- C$_{6}$HfTa$_{5}$ (P$\bar{3}$m1, No. 164), tungsten replacing hafnium (WHf), substituted fraction x = 1/4: TM (remark: doubtful: it includes the strain energy of another functional's geometry) substitution energy 2.59 eV
- omega-phase Ti, rhenium on a lattice site (ReTi) (11-fold site), substituted fraction x = 1/36: PET-MAD-S 1.6 (machine-learned potential) substitution energy -0.46 eV
- AgTi$_{2}$ (I4/mmm, No. 139), rhodium replacing silver (RhAg), substituted fraction x = 1/9: optPBE-vdW substitution energy -1.15 eV
- 3R-AgInO$_{2}$, titanium replacing indium (TiIn), substituted fraction x = 1/7: r2SCAN+SOC substitution energy -3.33 eV